{"formula": "B in place of one Si atom 4.6 Å below the Si-terminated NiSi2(111) surface", "xc": "RPBE on rescaled rev-vdW-DF2 geometries", "remark": "the same calculation in rev-vdW-DF2 missed its lab check on pure metals", "substitution energy of B for Si (B referenced to gas-phase BH3 minus 3/2 H2, Si to solid Si) [eV]": 0.73}
{"formula": "otherwise H-terminated 4H-SiC(0001) with bilayer steps", "case": "reaction CH3* + H* → CH4(g) (recombinative desorption) at two neighbouring atoms of a step's edge (C-CH3 and C-H), 2.62 nm² simulation cell", "xc": "HSE06-D3(BJ)//r2SCAN+rVV10", "remark": "not checked against measurements; its electronic state is in doubt", "reaction energy to the adsorbed products, before desorption [eV]": 3.09, "energy required to desorb the gaseous product [eV]": 0.18}
{"formula": "cubic LaAl2", "sg": "Fd-3m", "case": "exactly stoichiometric", "xc": "r2SCAN + transition-state theory with r2SCAN vibrations", "remark": "this method missed its lab check on diffusion in compounds; a lower path may exist", "activation energy for net-transport (not tracer) diffusion of La at 300 °C [eV]": 2.02, "log10 of the mass-transport (non-tracer) diffusion coefficient of La in cm²/s at 100 °C": -30.1, "log10 of the mass-transport (non-tracer) diffusion coefficient of La in cm²/s at 300 °C": -20.6, "log10 of the mass-transport (non-tracer) diffusion coefficient of La in cm²/s at 400 °C": -17.9, "D_0 of La for net transport (not tracer diffusion) [cm²/s]": 0.002, "activation volume for net-transport (non-tracer) diffusion of La [atomic volumes]": 1.08}
{"formula": "gaseous [Sc(OiPr)3]2", "xc": "PBE0-D3(BJ)", "molecular dipole [D]": 0.55, "E_HOMO [eV]": -7.12, "calculated HOMO/LUMO gap, ΔE_H-L [eV]": 6.50, "ZPE correction to the electronic energy [kJ mol⁻¹]": 1544.8, "S°(298 K) [J/(mol K)]": 976, "strongest infrared absorption peak, harmonic wavenumber [cm⁻¹]": 1211}
{"formula": "the aqueous cleavage of the Si-O bond of SiF3-OSi(OH)3 (a cluster model of SiO2) by water (helped by H2PO4⁻)", "case": "3 further explicit waters, etchant at 1 mol/L, associative path", "xc": "ωB97M-V/SMD//B3LYP-D4", "remark": "this method missed its lab check", "electronic energy of the fourth saddle point (Si–O dissociation step) relative to the separated-reactant asymptote [kJ mol⁻¹]": -47.6, "ΔE_elec of the product complex vs. separated reactants [kJ mol⁻¹]": -69.8}
{"formula": "monoclinic (P21/c) ZrO2 with Mg on 3.12% of the cation sites and compensating vacancies on 1.56% of the O sites", "case": "clamped to the polar phase's (111) plane at +2% biaxial strain, in its own lowest orientation, one quasi-random Zr31MgO63 cell", "xc": "r2SCAN+rVV10", "effective coordination number around Mg": 5.5, "average bond length of Mg [angstrom]": 2.108, "effective coordination number around Zr": 6.6, "average bond length of Zr [angstrom]": 2.136, "effective coordination number around O": 3.4, "average bond length of O [angstrom]": 2.133}
{"formula": "aqueous-phase oxidation of SiH3-GeH3 (a model cluster for SiGe) with H2O2 at the Si-Ge bond", "case": "microsolvated by 3 additional H2O, c(etchant) = 1 mol/L, oxidation in multiple steps", "xc": "LC-ωPBE-D3(BJ)/SMD//B3LYP-D4", "remark": "this method missed its lab check; the change with temperature is unreliable; ωB97M-V's barriers for Ge and SiGe are far above those from measured etch rates", "lg(k/s⁻¹) per bond from Eyring theory at 80 °C and c(etchant) = 1 mol/L": -11.7}
{"formula": "Ga- and F-doped o-ZrO2 (Pca2₁), Ga on 12.5% of cation sites and F on 6.25% of anion sites", "case": "cell and ions relaxed to zero stress, single Zr28Ga4O60F4 SQS cell", "xc": "r2SCAN+rVV10", "unit-cell volume per cation site [Å³]": 33.83, "average anion off-centering along the polar direction, relative to the fluorite sites [angstrom]": 0.214}